Simulation summary

1. monoclinic Li₄Pb₃Ni₃Nb₂O₁₆ (Cm): r²SCANh band gap calculated with the r2SCANh hybrid functional 1.85 eV, Eg,dir − Eg (r2SCANh) 0.00 eV